Simulation summary

We ran r²SCAN+rVV10 on a 2D sheet of CoCl<sub>3</sub> (cobaltic chloride) (space group R-3) (3-layer) and found that its cleavage energy E<sub>cl</sub> is 0.25 J m-2.
We ran PET-OMat-S+D3(BJ) (machine-learned potential) on a sheet of ZrSHBr (space group R3m) (1 layer) and found that its cleavage energy E<sub>cl</sub> is 0.42 J m-2.
When a 2D sheet of HfMoSn<sub>3</sub>Se<sub>10</sub> (space group Cm) (2-layer) is calculated with rev-vdW-DF2, the cleavage energy E<sub>cl</sub> is 0.36 J m-2.
When a 2D sheet of In<sub>8</sub>TeS<sub>2</sub>Se<sub>5</sub> (space group Pm) (1-layer) is calculated with MACE-MPA-0+D3(BJ) (machine-learned potential), the cleavage energy E<sub>cl</sub> is 0.29 J m-2.